A vacancy on Ga's site in zinc-blende GaSb [F-43m] (charge -3) was studied in DFT-PBEsol (remark: from a small supercell, whose images affect the defect strongly; a lower structure may have been missed; this charge state may not be the stable one), where its distance from the vacancy site to its 4 nearest Sb neighbors equals 2.27 angstrom.